Calculated properties

Compound, Space group, Case, Method, Remark, ΔH_f [eV atom⁻¹], expt.
ordered InTe0.375Se0.375S0.25, "P3m1, No. 156", -, DFT (LDA), doubtful: it includes the strain energy of another functional's geometry, -0.43, -
tin oxide (SnO2), "P3_121, No. 152", -, PBE+D3(BJ), -, -1.20, "SnO2 (rutile, P42/mnm): formation enthalpy -138.8 kcal/mol"
ordered Ga0.25Sc0.5Al0.25N, "Pm, No. 6", -, PET-OMat-S (machine-learned potential), -, -1.30, -
wurtzite MgSe, "P6_3mc, No. 186", -, DFT (r2SCAN), doubtful: it includes the strain energy of another functional's geometry, -1.48, MgSe (phase not stated): formation enthalpy -272.9 kJ/mol
tin platinum selenide (SnPtSe4), "C2/c, No. 15", "sheet, 1 layer", optB88-vdW, -, -0.29, -
In2Al4As3P3, "P3m1, No. 156", -, DFT (PBEsol), -, -0.37, -
SnGeSi18, Cm, -, DFT (PBEsol), -, 0.04, -
Ba2CdAs2, Cmc21, -, PET-MAD-S 1.6 (machine-learned potential), -, -1.18, -
FeS, P4/nmm, -, PW91, doubtful: it includes the strain energy of another functional's geometry, -0.49, "FeS (α, P-62c): formation enthalpy -100 kJ/mol (298 K)"
ordered Ba0.5Sr0.5C2N2S2, "C2, No. 5", -, SCAN, doubtful: it includes the strain energy of another functional's geometry, -0.63, -
rock-salt RbH, Fm-3m, -, DFT (PBEsol), -, -0.20, "formation enthalpy -12 kcal/mol (rock-salt, 298 K)"
ordered Mg0.5Cd0.25Zn0.25S, "P3m1, No. 156", -, SevenNet-0+D3(BJ) (machine-learned potential), -, -1.12, -
Hf2ZrTi2N5, C2/m, -, r2SCAN+SOC, doubtful: it includes the strain energy of another functional's geometry, -1.89, -
Fe2Co3Ni3 intermetallic, "Pmmm, No. 47", -, r2SCAN+rVV10, doubtful: it includes the strain energy of another functional's geometry, -0.08, -
BaZrAl4SiGe3, Pm, -, vdW-DF-C09, -, -0.28, -
Zr2AsP3S12, Pm, -, DFT (PBEsol), doubtful: it includes the strain energy of another functional's geometry, -0.74, -
ordered Mg2Sn0.5Si0.5O4, "F-43m, No. 216", -, DFT (PBEsol), -, -2.54, -
SrZnAlSi2, P3m1, -, DFT (r2SCAN), doubtful: it includes the strain energy of another functional's geometry, -0.24, -
Sc2Nb2AuAg intermetallic, "Cm, No. 8", -, PET-OMat-S (machine-learned potential), -, -0.12, -
GeBi2Te4, "R-3m, No. 166", "sheet, 1 layer", PET-MAD-S 1.6 (machine-learned potential), doubtful: it includes the strain energy of another functional's geometry, -0.20, -
scheelite ZrGeO4, -, -, DFT (PBE), doubtful: it includes the strain energy of another functional's geometry, -2.62, -
MoSi7C8, "R3m, No. 160", -, PET-OMAD-S (machine-learned potential), -, -0.13, -
Pd3BiSbSe2, "C2/m, No. 12", -, PET-OMAD-S (machine-learned potential), -, -0.39, -
InAlGa2O6, R3, -, DFT (r2SCAN), -, -2.28, -